Simulation summary

| compound | symmetry | system | method | remark | electronic density of states near the Fermi level (within about 0.4 eV) [states/eV per atom] |
|---|---|---|---|---|---|
| MoNiP | P6̄2m | antimony replacing phosphorus (Sb(P)) (3-fold site), site fraction 1/9 | DFT-PBE | - | 0.716 |
| 4H-silver | - | - | DFT-PBE | doubtful | 0.276 |
| CaCuP | P6₃/mmc | cadmium replacing copper (Cd(Cu)), site fraction 1/8 | DFT-r2SCAN | doubtful | 0.206 |
| Si2GeSn | P3m1 | - | DFT-PBE | - | 0.067 |